First-principles data

NaAg3Ti2Se6 (space group P1) was studied in r²SCAN+rVV10, where its magnetic moment equals 0.00 μB per atom.
MnCoSi₃ (space group No. 60) was studied in Meep, on r²SCAN with the gap of HSE06, where its wire-grid polarizer extinction ratio at 365 nm equals 38.3 dB and its wire grid polarizer transmission (365 nm) equals 62 %.
SbBrF₂ (space group No. 29) was studied in at 0 K, r²SCAN, where its largest clamped electro-optic coefficient equals 20.04 pm/V, its max. n³r^S equals 153.1 pm/V and its maximum clamped n³r/ε (ε along the applied field) equals 20.51 pm/V.
Y8CuP5S3 (space group P63/mmc) was studied in r2SCAN, where its E_f equals -1.94 eV atom⁻¹.
Within r2SCAN, Ni₄AlSi₃ (space group No. 146) (wavelength: 1240, thickness: 10) is found to have a plasma energy (minimum over polarisation directions) of 3.12 eV, a principal plasma energy ratio ħω_p,mid/ħω_p,max of 1, a reflectance at 1240 nm of 56 %, a plasmonic FOM (−Re ε/Im ε) at 1240 nm of 0.00, a L* value of 79 and an a* of -2.
MnPt₂Be₂ (space group No. 71) was studied in r2SCAN, where its average volume per atom equals 12.8 Å3/atom.
Y₂NiRh (space group No. 225) (spin-orbit: if heavy) was studied in r2SCAN, where its 300 K resistivity of 8-nm-wide square nanowires from r2SCAN, corrected for spin-orbit interaction where applicable equals 15.2 μΩ-cm.
Within PBEsol with the coupling to phonons, Th₂NiC₂ (space group No. 139) is found to have a Sommerfeld coefficient of 4.73 mJ/(mol K²).